## AgBrCl, neutral Cl vacancy in a sheet, 36-atom cell
LDA results
remark: doubtful
vacuum work function: 6.55 eV

## BaSr2RhO5 [Immm], (010) surface, 11.9 Å film
optPBE-vdW results
remark: doubtful
vacuum work function: 4.23 eV

## rocksalt NbC, Mn replacing Nb, 1 in 16
PBEsol+DMFT results
largest persistent d-electron local moment in the paramagnet: 2.634 Bohr magnetons
largest instantaneous d-shell magnetic moment: 3.047 Bohr magnetons

## cubic Lu₈CNO₆ [#225]
PBEsol results
bulk modulus B_0: 166 GPa